Simulation summary

Ba2AgRhO6 (I4/m) by r²SCAN → formation enthalpy -1.6 eV/atom
CsCaHfF7 (Cmcm) by r²SCAN → average net Bader charge per Cs atom 0.94 e, average net Bader charge per Ca atom 1.71 e, average net Bader charge per Hf atom 2.92 e, average net Bader charge per F atom -0.80 e
ScFeNiGe2 (I-4m2) by r²SCAN → electric field gradient (EFG) Vzz at nickel nuclei 0.90 ×10²¹ V/m², Ni quadrupolar asymmetry parameter ηQ 0.32, absolute value of eQV_zz/h at the nickel nucleus 3.53 MHz, highest ν_NQR(Ni) 1.79 MHz, electric field gradient (EFG) Vzz at germanium nuclei 4.33 ×10²¹ V/m², Ge quadrupolar asymmetry parameter ηQ 0.90
CaMgAu (I4/mmm) by r²SCAN → Au 5d orbital occupancy per atom 9.8, occupied Au 5d band center relative to the Fermi level -4.86 eV
HfSn2F8 (C2/m) by r2SCAN+rVV10 (remark: elastically unstable) → elastic stiffness constant C46 10.9 GPa
ordered Ba0.5Sr0.5Au2 (Immm) by r²SCAN → formation enthalpy -0.8 eV/atom
PdP4F12 (I-43m) by r2SCAN+rVV10 → avg. Bader vol. (Pd) 24.3 Å3, avg. Bader vol. (P) 9.9 Å3, avg. Bader vol. (F) 16.2 Å3
Zr3RhPdAuZn3 (P-6) by r²SCAN → shortest Au–Zn bond length 2.63 Å, shortest Pd–Zn bond length 2.65 Å, shortest Rh–Zn bond length 2.68 Å, shortest Zr–Rh bond length 2.74 Å
Pd8Ge2S (C2/m) by r²SCAN → average net Bader charge per Pd atom -0.08 e, average net Bader charge per Ge atom 0.54 e, average net Bader charge per S atom -0.41 e
In2CrF4 (P2/m) by r2SCAN+U+rVV10 → ρ 5.20 g/cm^3
NbCoP (Pnma) by r²SCAN → mean local plus induced spin moment per Co atom 0.76 Bohr magnetons
Pr5Ru19P12 (P-62m) by r²SCAN → shortest Ru–P bond length 2.25 Å, shortest Pr–P bond length 3.01 Å, shortest Pr–Ru bond length 3.07 Å
NaBa2LaF8 (I-4m2) by r²SCAN → VB1–VB2 splitting 0.00 eV
La2Y4Ge3O2 (I4/mmm) by r²SCAN → incompressibility 83 GPa
Hf4O (Fdd2) by r²SCAN → D(EF) 0.42 per eV per atom
BaCaZr2O6 (Imm2) by r²SCAN → avg. Bader vol. (Ba) 21.5 Å3, avg. Bader vol. (Ca) 12.8 Å3, avg. Bader vol. (Zr) 10.0 Å3, avg. Bader vol. (O) 14.2 Å3